crystal, symmetry, system, functional, result
PtPdNi2, R-3m, "Co replacing Ni (CoNi) (next to 9 Ni and 3 Pd), 6.25% Co doping", N12, N(E) within ~0.4 eV of E_F 1.513 states/eV per atom; near-E_F spin polarization -42.51 %; total spin magnetic moment of the cell 13.27 μB; maximum atom-resolved spin moment 1.831 μB
Ti4Al3, Cmmm, "Zn substituting for Al, 1 in 12", r2SCAN meta-GGA, N(E) within ~0.4 eV of E_F 0.648 states/eV per atom
TaW3S8, Imm2, "Cl replacing S (ClS) (site 4 of 4), substituted fraction x = 1/16", rev-vdW-DF2, N(E) within ~0.4 eV of E_F 0.166 states/eV per atom
Nb6RhAu, Pm-3, "Hf replacing Nb (HfNb), substituted fraction x = 1/24", r²SCAN+SOC, N(E) within ~0.4 eV of E_F 0.926 states/eV per atom
L12 NbRu3, -, -, DFT (PBEsol), N(E) within ~0.4 eV of E_F 1.092 states/eV per atom
Zr5P2Se4, C2/m, "neutral P-on-Se antisite (6-fold site), 33-atom cell", HSE06+D3(BJ), N(E) within ~0.4 eV of E_F 0.285 states/eV per atom
W3SnS4Se4, Pm, "neutral Se vacancy (VSe) (site 1 of 4), supercell size: 24 atoms", HSEsol, N(E) within ~0.4 eV of E_F 0.119 states/eV per atom
Pd3Ni3Ag2Sn4, P2/m, "neutral Ni vacancy (11-fold site), 24-atom cell", r²SCAN+rVV10, N(E) within ~0.4 eV of E_F 0.366 states/eV per atom
alpha-Sn, Fd-3m, "Ca at a substitutional site (CaSn), substituted fraction x = 1/32", PBEsol+SOC, N(E) within ~0.4 eV of E_F 0.247 states/eV per atom
TiAuZn2, Fm-3m, "neutral Zn vacancy (VZn), supercell size: 32 atoms", DFT (PBEsol), N(E) within ~0.4 eV of E_F 0.744 states/eV per atom
Co2C, Pnnm, -, LAK, N(E) within ~0.4 eV of E_F 0.979 states/eV per atom
V6IrNi, Pm-3, "Mn replacing Ni (Mn_Ni), substituted fraction x = 1/4", optPBE-vdW, N(E) within ~0.4 eV of E_F 0.962 states/eV per atom